compound	case	functional	remark	result
bare TiN(100)	Mo(CO)6 adsorbed on a full inhibitor layer of benzenethiol (bound by PhSH → C6H5S* + ½ H2; 2.8 per nm²), 1.78 nm² cell	optB88-vdW//r2SCAN+rVV10	not checked against measurements; its electronic state is in doubt	molecular adsorption energy, E(surface + molecule) − E(surface) − E(molecule) -0.64 eV
a-HfO2 slab with 6.7 surface OH per nm²	tetrakis(dimethylamido)hafnium adsorbed on a full inhibitor layer of HCOOH (bound by HCOOH + OH* → CHO2* + H2O; 6.7 per nm²), less one molecule per cell,, 1.19 nm² supercell, gas pressure 10 Pa	transition-state theory on ωB97M-V//r2SCAN+rVV10	not checked against measurements; one patch of a glass that a learned potential made; with estimated vibrations	log10 of the equilibrium fractional coverage by the intact molecule at 250 °C, ignoring reactions -7.6
amorphous Al2O3 with 7.2 F per nm²	tricarbonyl(trimethylenemethane)ruthenium adsorbed on a full inhibitor layer of aniline (bound by aniline → aniline*; 0.9 per nm²), 1.11 nm² cell	rev-vdW-DF2//r2SCAN+rVV10	not checked against measurements; one patch of a glass that a learned potential made; the slab has a lower form	molecular adsorption energy, E(surface + molecule) − E(surface) − E(molecule) -0.55 eV
bare Cu(110)	reaction MoCl5 → MoCl5* (between the inhibitors) at a full inhibitor layer of aniline (bound by aniline → C6H6N* + ½ H2; 3.7 per nm²), 1.08 nm² cell, gas at 10 Pa	transition-state theory on optB88-vdW//r2SCAN+rVV10	not checked against measurements; each molecule is taken to wait as the bound ion; from a constrained structure, not a true saddle; the adsorbed precursor is ionized, so this holds only at about one per cell; the top may be a constrained point on the way into the layer; with estimated vibrations	Arrhenius activation energy E_a with the adsorbed state as initial state, T = 400 °C 0.44 eV; log10[k(400 °C)/s⁻¹] for the adsorbed precursor state reacting 8.9; log10(r_fwd / s⁻¹) per site at 400 °C, reverse reaction neglected 4.1
a-SiO2 slab with 4.1 surface OH per nm²	reaction AlHMe2 → AlC2H6* + H* (AlHMe2 = hydridodimethylaluminium) at a full inhibitor layer of (dimethylamino)trimethylsilane (bound by SiMe3(NMe2) + H* → SiC3H9* + C2H7N; 2.8 per nm²), 1.45 nm² supercell, gas pressure 10 Pa	transition-state theory on ωB97M-V//r2SCAN+rVV10	not checked against measurements; one patch of a glass that a learned potential made; the slab has a lower form; with estimated vibrations	log₁₀ of the net reaction rate per surface site (s⁻¹) at 150 °C, side reactions ignored -1.4; log₁₀ of the net reaction rate per surface site (s⁻¹) at 250 °C, side reactions ignored -1.6; log₁₀ of the net reaction rate per surface site (s⁻¹) at 350 °C, side reactions ignored -1.7
clean (110) surface of tungsten	reaction Hf(NMe2)4 → C8H23HfN4* + H* (by C-H scission; Hf(NMe2)4 = tetrakis(dimethylamido)hafnium) at a full inhibitor layer of imidazole (bound by imidazole → C3H3N2* + ½ H2; 6.1 per nm²), less one molecule per cell,, lateral cell area: 1.48 nm²	r2SCAN+rVV10	the inhibitors move aside, over an unknown barrier	transition-state Bader charge of the reacting C atom 0.20 e; transition-state Bader charge of the reacting H atom -0.20 e
clean (0001) surface of ruthenium	reaction Hf(NMe2)4 → Hf(NMe2)3* + NMe2* (Hf(NMe2)4 = tetrakis(dimethylamido)hafnium) at a full inhibitor layer of diethyl disulfide (bound by Et2S2 → 2 C2H5S*; 2.5 per nm²), less one molecule per cell,, 1.57 nm² supercell, gas pressure 10 Pa	transition-state theory on optB88-vdW//r2SCAN+rVV10	not checked against measurements; the product can fall back, so it assumes a further step that takes 1 s; with estimated vibrations	log₁₀ of the net reaction rate per surface site (s⁻¹) at 150 °C, side reactions ignored -7.0; log₁₀ of the net reaction rate per surface site (s⁻¹) at 250 °C, side reactions ignored -9.5; log₁₀ of the net reaction rate per surface site (s⁻¹) at 350 °C, side reactions ignored -11.2
amorphous WO3 with 4.1 OH per nm² (a model of tungsten's native oxide), carrying the product of MoO2(acac)2 → MoO2(acac)* + acac*	reaction MoO2(acac)* + H2 → MoHO2* + Hacac, 1.46 nm² supercell, gas pressure 10 Pa	transition-state theory on r2SCAN+rVV10	not checked against measurements; a structure isn't fully relaxed; one patch of a glass that a learned potential made; the precursor's own reaction is doubtful	E_a,des of the gaseous product at 250 °C (Arrhenius) 0.55 eV; log10 of the product desorption prefactor in s⁻¹ (250 °C) 18.3; log10(k_des/s⁻¹) of the gaseous product at 250 °C 13.0
OH-terminated a-MoO3 (4.1 OH/nm²) as a model for molybdenum native oxide	reaction O-H* + Ru(cymene)(chd) → O-Ru(cymene)(chd·H)* (Ru(cymene)(chd) = (1,3-cyclohexadiene)(p-cymene)ruthenium), 1.46 nm² supercell, gas pressure 10 Pa	transition-state theory on optB88-vdW//r2SCAN+rVV10	r2SCAN+rVV10 missed its lab check on sticking probabilities; a lower path may exist; an upper limit; from a constrained structure, not a true saddle; one patch of a glass that a learned potential made; with estimated vibrations	log10[k(250 °C)/s⁻¹] for the adsorbed precursor state reacting 0.9
clean (0001) surface of cobalt	reaction Ru(EtCp)2 → C14H17Ru* + H* (by C-H scission; Ru(EtCp)2 = bis(ethylcyclopentadienyl)ruthenium) at a full inhibitor layer of trimethoxy(propyl)silane (bound by Si(nPr)(OMe)3 → SiC6H15O3* + ½ H2; 1.4 per nm²), less one molecule per cell,, lateral cell area: 1.47 nm²	rev-vdW-DF2//r2SCAN+rVV10	not checked against measurements	final-state energy with products adsorbed, relative to reactants at infinite separation -0.86 eV